At the PBEsol on HSE06 geometries level, Nb_Zr in monoclinic ZrO2 (charge 0, spin 1/2, about C1 symmetry, nucleus: Zr with 7 O at 2.04 to 2.28 Å, 3.32 Å from the atom with the most spin) (remark: hardly checked against measurements for such a metal; the isotropic part is numerically unsure by about 3 MHz; the isotropic part lacks core polarization) shows an isotropic ⁹¹Zr hyperfine coupling a of -3.35 MHz.
According to HSE06, the (La_Zr–F_O) defect complex in ordered Hf0.5Zr0.5O2 (space group Pc, No. 7) (polar orthorhombic phase, Hf and Zr in alternate (001) planes, charge -1, spin 1/2, on the O site with 1 Hf and 2 Zr at a mean 2.11 Å, about C1 symmetry, nucleus: Zr with 7 O at 2.07 to 2.22 Å, 3.3 Å from the atom with the most spin) (remark: hardly checked against measurements for such a metal; this charge is never the stable one; much of the isotropic part may be the PAW potential's error; the isotropic part is numerically unsure by about 3 MHz; the orbital term is left out, and may be large; the isotropic part lacks core polarization) has an isotropic ⁹¹Zr hyperfine coupling a of 19.5 MHz.
According to HSE06, the (N_O–F_O) defect complex in zircon-type ZrSiO4 (charge +1, spin 1/2, about Cs symmetry, nucleus: Zr with 6 O at 2.05 to 2.25 Å, 1 N at 2.30 Å and 1 F at 2.34 Å, 2.3 Å from the atom with the most spin) (remark: the isotropic part is numerically unsure by about 3 MHz; the isotropic part lacks core polarization) has an isotropic ⁹¹Zr hyperfine coupling a of 8.57 MHz.
At the DD-PBE0 on HSE06 geometries level, Zr on Si's site next to interstitial F in α-quartz SiO2 (space group P3221) (charge 0, spin 1/2, about C1 symmetry, nucleus: Zr with 4 O at 1.91 to 2.16 Å and 1 F at 2.07 Å, part of the defect, 2.16 Å from the atom with the most spin) (remark: the isotropic part is numerically unsure by about 3 MHz; the isotropic part lacks core polarization) shows an isotropic ⁹¹Zr hyperfine coupling a of 16.2 MHz.
According to PBEsol on HSE06 geometries, the (Zr_Hf–W_Hf) defect complex in monoclinic HfO2 (charge +1, spin 1/2, about C1 symmetry, nucleus: Zr with 7 O at 2.04 to 2.29 Å, part of the defect, 3.45 Å from the atom with the most spin) (remark: hardly checked against measurements for such a metal; the isotropic part is numerically unsure by about 3 MHz; the isotropic part lacks core polarization) has an isotropic ⁹¹Zr hyperfine coupling a of -1.79 MHz.
At the PBEsol on HSE06 geometries level, the (Zr_Y–Zr_Y) defect complex in C-type Y2O3 (charge -1, spin 1/2, on the Y site with 6 O at a mean 2.28 Å and the Y site with 6 O at a mean 2.28 Å, about C1 symmetry, nucleus: Zr with 6 O at 2.16 to 2.26 Å, part of the defect and with the most spin) (remark: hardly checked against measurements for such a metal; much of the isotropic part may be the PAW potential's error; the isotropic part is numerically unsure by about 3 MHz; the orbital term is left out, and may be large; the isotropic part lacks core polarization) shows an isotropic ⁹¹Zr hyperfine coupling a of -78.3 MHz.